First-principles data

We ran SOGGA11 on substitutional vanadium on the indium site in roquesite (copper indium disulfide) (1 in 8) and found that its net magnetic moment of the simulation cell (spin only) is 1.941 μ_B and its largest local magnetic moment (spin contribution) is 1.785 μ_B.
We ran r²SCAN on the neutral aluminum vacancy (site 2 of 2) in zinc aluminum oxide ZnAl4O7 in C2/c (48-atom cell) and found that its net magnetic moment of the simulation cell (spin only) is 3 μ_B and its largest local magnetic moment (spin contribution) is 0.711 μ_B.
When H substituting for O (site 2 of 2) in PdSO4 in C2/c (1 in 32) is calculated with mTASK, the net magnetic moment of the simulation cell (spin only) is 0.999 μ_B and the largest local magnetic moment (spin contribution) is 0.636 μ_B.
We ran r²SCAN on substitutional molybdenum on the tin site in ordered chalcopyrite zinc tin diphosphide (1 in 10) and found that its net magnetic moment of the simulation cell (spin only) is 2 μ_B and its largest local magnetic moment (spin contribution) is 1.260 μ_B.
When substitutional rhenium on the strontium site in tetragonal strontium titanium trioxide (1 in 8) is calculated with HSE (remark: doubtful), the net magnetic moment of the simulation cell (spin only) is 2.998 μ_B.
We ran vdW-DF-cx+SOC on substitutional silver on the zinc site in β-zinc molybdenum oxide (1 in 4) (remark: doubtful: the moment doesn't fit the electron count, so bands are partly filled on this k-mesh) and found that its net magnetic moment of the simulation cell (spin only) is 0.723 μ_B, its largest local magnetic moment (spin contribution) is 0.299 μ_B and its largest single-atom μ_orb (magnitude) is 0.078 μ_B.
When substitutional silver on the silicon site in zircon-type ZrSiO4 (1 in 6) is calculated with mBJ, the net magnetic moment of the simulation cell (spin only) is 1 μ_B and the largest local magnetic moment (spin contribution) is 0.458 μ_B.
When the neutral oxygen vacancy (next to 1 Sc and 1 Ti) in barium scandium titanium oxide Ba3ScTi2O9 in P-3m1 (30-atom cell) is calculated with HSE (remark: doubtful), the net magnetic moment of the simulation cell (spin only) is 0.000 μ_B.
We ran r²SCAN+SOC on N substituting for O (4-fold site) in SrPuO4 in R-3m (1 in 16) and found that its net magnetic moment of the simulation cell (spin only) is 6.745 μ_B, its largest local magnetic moment (spin contribution) is 2.298 μ_B and its largest single-atom μ_orb (magnitude) is 1.300 μ_B.
We ran SCAN+rVV10 on substitutional gallium on the tin site (next to 3 S and 3 Te) in Pb4Sn2S3Te3 in P3m1 (1 in 6) (remark: doubtful: the moment doesn't fit the electron count, so bands are partly filled on this k-mesh) and found that its net magnetic moment of the simulation cell (spin only) is 0.555 μ_B and its largest local magnetic moment (spin contribution) is 0.045 μ_B.
We ran HSE12 on substitutional cobalt on the platinum site (site 2 of 2) in Fe-Pt compound FePt3 in P4/mmm (1 in 24) (remark: doubtful) and found that its net magnetic moment of the simulation cell (spin only) is 4.635 μ_B.
When Bi substituting for Mo (site 2 of 3) in Mo2Se3Te in Imm2 (12.5% Bi) is calculated with r²SCAN+rVV10 (remark: doubtful), the net magnetic moment of the simulation cell (spin only) is 1 μ_B and the largest local magnetic moment (spin contribution) is 0.371 μ_B.
When a neutral Al-on-As antisite (site 1 of 3) in Ga4Al2P3As3 in Pm (24-atom cell) is calculated with SOGGA11 (remark: doubtful), the net magnetic moment of the simulation cell (spin only) is 0.153 μ_B and the largest local magnetic moment (spin contribution) is 0.014 μ_B.
We ran DD-PBE0 on substitutional gallium on the germanium site in Cs2GeF2Cl4 in I4/mmm (1 in 4) (remark: doubtful) and found that its net magnetic moment of the simulation cell (spin only) is 1 μ_B.
When S substituting for O (4-fold site) in GdO2 in C2/m (1 in 16) is calculated with GGA-PBEsol, the net magnetic moment of the simulation cell (spin only) is 56 μ_B and the largest local magnetic moment (spin contribution) is 6.869 μ_B.
We ran GAM on Co substituting for Ti in Ruddlesden–Popper Sr3Ti2O7 in I4/mmm (1 in 4) (remark: doubtful: the moment doesn't fit the electron count, so bands are partly filled on this k-mesh) and found that its net magnetic moment of the simulation cell (spin only) is 1.128 μ_B and its largest local magnetic moment (spin contribution) is 0.960 μ_B.
When substitutional antimony on the selenium site in Ag2CdSiS3Se in Cm (1 in 4) is calculated with r²SCAN+rVV10, the net magnetic moment of the simulation cell (spin only) is 1 μ_B and the largest local magnetic moment (spin contribution) is 0.248 μ_B.
When substitutional antimony on the lead site in magnesium lead tin telluride MgPbSn2Te4 in P2/m (1 in 4) is calculated with HSE (remark: doubtful), the net magnetic moment of the simulation cell (spin only) is 1 μ_B.
We ran r²SCAN on substitutional iron on the aluminum site in tungsten aluminum oxide WAlO4 in C2/m (1 in 8) (remark: doubtful) and found that its net magnetic moment of the simulation cell (spin only) is 5 μ_B and its largest local magnetic moment (spin contribution) is 3.939 μ_B.
We ran GGA-PBEsol on the neutral phosphorus vacancy (site 1 of 2) in Ga4P3Sb in I-42m (32-atom cell) (remark: doubtful) and found that its net magnetic moment of the simulation cell (spin only) is 0.329 μ_B and its largest local magnetic moment (spin contribution) is 0.035 μ_B.
When a neutral Au vacancy in Cs3KAu2P2 in Pm (32-atom cell) is calculated with GGA-PBEsol (remark: doubtful: the moment doesn't fit the electron count, so bands are partly filled on this k-mesh), the net magnetic moment of the simulation cell (spin only) is 0.744 μ_B and the largest local magnetic moment (spin contribution) is 0.126 μ_B.
We ran r²SCAN on substitutional silicon on the phosphorus site in LaCrP2O8 in P-3 (1 in 6) and found that its net magnetic moment of the simulation cell (spin only) is 8 μ_B and its largest local magnetic moment (spin contribution) is 2.287 μ_B.
We ran PBEsol+D3(BJ) on substitutional arsenic on the selenium site in a sheet of Bi2S2Se (1 in 7) and found that its net magnetic moment of the simulation cell (spin only) is 1 μ_B and its largest local magnetic moment (spin contribution) is 0.155 μ_B.
We ran MS0 on P substituting for O (next to 2 Pt and 1 Ti) in TiPtO4 in I41md (1 in 24) and found that its net magnetic moment of the simulation cell (spin only) is 0.998 μ_B and its largest local magnetic moment (spin contribution) is 0.345 μ_B.